Simulation summary

When monoclinic Sn₂GeSb₆S₃Te₉ (space group Cm) is calculated with PET-OMat-S (machine-learned potential) (remark: doubtful: it includes the strain energy of another functional's geometry), the mixing energy relative to GeSb₂STe₃ and SnSb₂STe₃ in the R3m structure is -0.533 meV atom⁻¹.